Simulation summary

compound; symmetry; case; theory; V/N [A^3/atom]
trigonal BiNb2Li3O9; P-3m1, trigonal; -; MACE-MPA-0 (machine-learned potential); 13.5
TaCu; P4/mmm; -; PET-OMat-S (machine-learned potential); 15.1
Ga4Al2BAs7; R3m; -; r2SCAN meta-GGA; 21.5
trigonal HfNaKF6; P312, trigonal; -; SevenNet-0 (machine-learned potential); 18.2
monoclinic Mg3BeTe2S2; Cm, monoclinic; -; DFT (PBEsol); 24.8
AgZn2GaTe4; I-42m; -; SG4; 28.8
rhombohedral Au6Nb2Ta; R-3m, rhombohedral; P = 6 GPa; PET-MAD-S 1.6 (machine-learned potential); 16.6
tetragonal GaAgMg2S4; I-42m, tetragonal; -; r2SCAN+rVV10+SOC; 21.9